* Al2 C2 Y1 (P-3m1, no. 164): r²SCAN bulk modulus 158 GPa
* thortveitite-type scandium disilicate: r²SCAN bulk modulus 173 GPa
* ordered Na$_{0.5}$Li$_{0.5}$C$_6$ (Pmmm, no. 47): r²SCAN bulk modulus 146 GPa
* Ba1 O7 P2 Pd1 (Pnma, no. 62): r2SCAN+rVV10 bulk modulus 39 GPa